According to DFT (r2SCAN), GaCdPr (space group P-62m) has a perceptual lightness L* of 81, a redness (a*) of -2, a CIELAB b* (+ yellow, − blue) of 1 and a C*ab of 3.

At the DFT (r2SCAN) level, SrMgPd4Sb2 (space group R-3m) shows a perceptual lightness L* of 79, a redness (a*) of -7, a CIELAB b* (+ yellow, − blue) of 17 and a C*ab of 19.